First-principles data

KBaAs (space group P63/mmc) was studied in DFT (PBEsol), where its electron effective mass m* equals 0.30 m₀.

SnZrSiGeO7 (space group P1, #1) was studied in DFT (PBEsol) (remark: doubtful), where its electron effective mass m* equals 1.38 m₀.

Within hybrid DFT (HSE06), Ca3Ga2Sb4 (space group C2/c, #15) is found to have an electron effective mass m* of 0.33 m₀.

Within DFT (r2SCAN), RbCs2P (space group Fm-3m, #225) is found to have an electron effective mass m* of 0.21 m₀.

Within r2SCAN+D3(BJ)-ATM, Al6NP5 (space group Pmm2) is found to have an electron effective mass m* of 0.28 m₀.

Ca2Zr3O8 (space group C2/m) was studied in mBEEF, where its electron effective mass m* equals 1.17 m₀.

Cu2GaTlS4 (space group I-42m, #121) was studied in MVS, where its electron effective mass m* equals 0.10 m₀.

SrFe2O6 (space group P-31m) was studied in mBJ (remark: not the ground state; doubtful), where its electron effective mass m* equals 2.68 m₀.

Within AM05, SrLiAuGeS2Se2 (space group P1) is found to have an electron effective mass m* of 0.43 m₀.

ordered BaAl1.5Ga0.5O4 (space group P1, #1) was studied in hybrid DFT (HSE06), where its electron effective mass m* equals 0.43 m₀.

AuAlSSe (space group Pm, #6) was studied in HSE06+D3(BJ), where its electron effective mass m* equals 0.32 m₀.

Sb2SSe2 (space group C2/m, #12) was studied in MS1, where its electron effective mass m* equals 0.17 m₀.

LiZrIrSn (space group F-43m) was studied in mTASK, where its electron effective mass m* equals 0.50 m₀.

GaBP2 (space group Cm, #8) was studied in WC, where its electron effective mass m* equals 0.39 m₀.

Within DFT (PBEsol), ordered Ba0.2Ca0.8O (space group C2/m, #12) (remark: doubtful) is found to have an electron effective mass m* of 0.55 m₀.

Within MS-PBEl, CdGaSbSe (space group R3m, #160) (remark: doubtful: the gap is so narrow that the bands may be inverted) is found to have an electron effective mass m* of 0.03 m₀.